First-principles data

Formula & Symmetry & Theory & Debye temperature (elastic) [K] \\
\hline
YAuP & No. 187 & HISS & 296.2 \\